hybrid DFT (HSE06) predicts that a single oxygen vacancy with an added NH unit near the amorphous HfO2/amorphous In2O3 heterointerface (2.0 Å into the amorphous HfO2 from interface 1) (remark: one site in one model; a lower state of another sort isn't counted; a lower structure may be missing; the passivant doesn't stay bonded at the defect; includes a wider rearrangement of the stack; not checked against measurements) has a binding energy of NH at the defect relative to a free NH radical (positive if bound), same charge +2 before and after of 2.41 eV.